formula, space group, system, method, remark, result
BN, F-43m, "slip by 1/6[11-2] on (111), in the glide set, under 3% tensile strain along the plane's normal, counting the work against that constant stress", HSE06 on r²SCAN geometries, not checked against measurements, unstable stacking fault energy (relaxed only along the normal) 3520 mJ/m²; fault energy after the whole slip (relaxed only along the normal) 113 mJ/m²
InSb, F-43m, "glide on (111) with slip vector 1/2[1-10], on the shuffle plane", PBEsol on r²SCAN geometries, not checked against measurements, unstable stacking fault energy (relaxed only along the normal) 617 mJ/m²
SiC, P6_3mc, "glide on (11-22) with slip vector 1/3[-1-123], d = 0.99 Å between the atomic planes on either side of the cut", PBEsol on r²SCAN geometries, not checked against measurements, unstable stacking fault energy (also relaxed sideways) 4866 mJ/m²
InP, P63mc, "slip by 1/3[2-1-10] on (0001), in the shuffle set", LDA on r²SCAN geometries, not checked against measurements, unstable stacking fault energy (also relaxed sideways) 861 mJ/m²
AlRu, Pm-3m, glide on (112) with slip vector 1/2[11-1], r2SCAN, not checked against measurements, unstable stacking fault energy (relaxed only along the normal) 1309 mJ/m²; fraction of the slip at the energy's maximum (relaxed only along the normal) 0.56; greatest restoring stress (relaxed only along the normal) 17.68 GPa; fault energy after the whole slip (relaxed only along the normal) 1008 mJ/m²
Ti, P6_3/mmc, "glide on (10-10) with slip vector 1/3[-12-10], ε_⊥ = −3% (tension positive), energies as enthalpies at the resulting constant normal stress", LDA on r²SCAN geometries, not checked against measurements, unstable stacking fault energy (relaxed only along the normal) 306 mJ/m²
AuCu, P4/mmm, glide on (111) with slip vector 1/2[10-1], r2SCAN, not checked against measurements, unstable stacking fault energy (also relaxed sideways) 204 mJ/m²; fraction of the slip at the energy's maximum (also relaxed sideways) 0.65
ZnTe, F-43m, "slip by 1/2[1-10] on (111), in the shuffle set, with 2×10²⁰ free electrons per cm³", r2SCAN, not checked against measurements, unstable stacking fault energy (also relaxed sideways) 632 mJ/m²; fraction of the slip at the energy's maximum (also relaxed sideways) 0.5
WSi2, I4/mmm, "glide on (110) with slip vector 1/2[1-11], interplanar spacing at the slip plane 2.29 Å, 2% biaxial compressive strain in the slip plane", LDA on r²SCAN geometries, not checked against measurements, unstable stacking fault energy (relaxed only along the normal) 2548 mJ/m²
AlTi, P4/mmm, glide on (111) with slip vector 1/2[10-1], RPBE on r²SCAN geometries, not checked against measurements, unstable stacking fault energy (also relaxed sideways) 702 mJ/m²
Au, Fm-3m, glide on (111) with slip vector 1/6[11-2], RPBE on r²SCAN geometries, not checked against measurements, unstable stacking fault energy (relaxed only along the normal) 66.1 mJ/m²; fault energy after the whole slip (relaxed only along the normal) 25.5 mJ/m²
W, Im-3m, "glide on (110) with slip vector 1/2[1-11], in-plane biaxial strain of +2% (positive = tensile)", r2SCAN, not checked against measurements, unstable stacking fault energy (relaxed only along the normal) 1957 mJ/m²; fraction of the slip at the energy's maximum (relaxed only along the normal) 0.5; greatest restoring stress (relaxed only along the normal) 23.39 GPa
GaP, F-43m, "glide on (001) with slip vector 1/2[110], d = 1.36 Å between the atomic planes on either side of the cut", PBEsol on r²SCAN geometries, not checked against measurements, unstable stacking fault energy (relaxed only along the normal) 2410 mJ/m²
V, Im-3m, glide on (110) with slip vector 1/2[1-11], LDA on r²SCAN geometries, not checked against measurements, unstable stacking fault energy (relaxed only along the normal) 757 mJ/m²
GaAs, P6_3mc, "glide on (10-10) with slip vector 1/3[-12-10], cut through the narrow interlayer gap, 1.15 Å wide", PBEsol on r²SCAN geometries, not checked against measurements, unstable stacking fault energy (relaxed only along the normal) 1768 mJ/m²
BeTe, F-43m, glide on (110) with slip vector 1/2[1-10], LDA on r²SCAN geometries, not checked against measurements; the true top may lie between two points, unstable stacking fault energy (also relaxed sideways) 1139 mJ/m²
ZnS, F-43m, "glide on (111) with slip vector 1/6[11-2], glide set, 3% tensile strain normal to the slip plane, including the work done against the constant normal stress", r2SCAN, not checked against measurements, unstable stacking fault energy (relaxed only along the normal) 675 mJ/m²; fraction of the slip at the energy's maximum (relaxed only along the normal) 0.5; greatest restoring stress (relaxed only along the normal) 10.31 GPa; fault energy after the whole slip (relaxed only along the normal) 6.2 mJ/m²
Si, Fd-3m, "glide on (111) with slip vector 1/6[11-2], slip between the narrowly spaced planes (glide set), biaxial in-plane strain of +2%", PBEsol on r²SCAN geometries, not checked against measurements, unstable stacking fault energy (relaxed only along the normal) 1659 mJ/m²; fault energy after the whole slip (relaxed only along the normal) 59.9 mJ/m²
InAs, F-43m, glide on (110) with slip vector 1/2[1-10], LDA on r²SCAN geometries, not checked against measurements, unstable stacking fault energy (also relaxed sideways) 1005 mJ/m²
C, Fd-3m, "glide on (111) with slip vector 1/2[1-10], shuffle set, 2% biaxial compressive strain in the slip plane", HSE06 on r²SCAN geometries, not checked against measurements, unstable stacking fault energy (also relaxed sideways) 9988 mJ/m²
BAs, F-43m, "glide on (111) with slip vector 1/2[1-10], glide-set slip", HSE06 on r²SCAN geometries, not checked against measurements, unstable stacking fault energy (also relaxed sideways) 2614 mJ/m²
MoC, P-6m2, shear displacement by [0001] across the (01-10) plane, LDA on r²SCAN geometries, not checked against measurements, unstable stacking fault energy (relaxed only along the normal) 2557 mJ/m²
Al2Au, Fm-3m, "glide on (111) with slip vector 1/2[1-10], d = 1.74 Å between the atomic planes on either side of the cut", RPBE on r²SCAN geometries, not checked against measurements, unstable stacking fault energy (relaxed only along the normal) 1082 mJ/m²
MoSi2, I4/mmm, "slip by 1/2[1-11] on (110), between atomic planes 2.25 Å apart, under 2% tensile biaxial strain in the plane", LDA on r²SCAN geometries, not checked against measurements, unstable stacking fault energy (also relaxed sideways) 1997 mJ/m²
CoSi2, Fm-3m, "glide on (110) with slip vector 1/2[1-10], d = 1.88 Å between the atomic planes on either side of the cut", LDA on r²SCAN geometries, not checked against measurements, unstable stacking fault energy (relaxed only along the normal) 1940 mJ/m²
SnAu, P6_3/mmc, "shear displacement by [0001] across the (11-20) plane, d = 2.18 Å between the atomic planes on either side of the cut", PBEsol on r²SCAN geometries, not checked against measurements, unstable stacking fault energy (also relaxed sideways) 486 mJ/m²
Ge, Fd-3m, "slip by 1/2[1-10] on (111), in the shuffle set, with 2×10²⁰ free holes per cm³", PBEsol on r²SCAN geometries, not checked against measurements, unstable stacking fault energy (also relaxed sideways) 1131 mJ/m²
Zr, P63/mmc, slip by 1/3[-12-10] on (10-11), PBEsol on r²SCAN geometries, not checked against measurements, unstable stacking fault energy (relaxed only along the normal) 638 mJ/m²
Be, P6_3/mmc, glide on (11-22) with slip vector 1/3[-1-123], PBEsol on r²SCAN geometries, not checked against measurements, unstable stacking fault energy (relaxed only along the normal) 2028 mJ/m²
AlIr, Pm-3m, shear displacement by [001] across the (100) plane, r2SCAN, not checked against measurements, unstable stacking fault energy (relaxed only along the normal) 1549 mJ/m²; fraction of the slip at the energy's maximum (relaxed only along the normal) 0.5; greatest restoring stress (relaxed only along the normal) 22.50 GPa
HfN, Fm-3m, glide on (111) with slip vector 1/6[-1-12], PBEsol on r²SCAN geometries, not checked against measurements, unstable stacking fault energy (relaxed only along the normal) 1572 mJ/m²; fault energy after the whole slip (relaxed only along the normal) 1040 mJ/m²
InN, P6_3mc, "glide on (0001) with slip vector 1/3[1-100], glide set, 3% tensile strain normal to the slip plane, including the work done against the constant normal stress", r2SCAN, not checked against measurements, unstable stacking fault energy (relaxed only along the normal) 1289 mJ/m²; fraction of the slip at the energy's maximum (relaxed only along the normal) 0.5; greatest restoring stress (relaxed only along the normal) 20.17 GPa; fault energy after the whole slip (relaxed only along the normal) 63.0 mJ/m²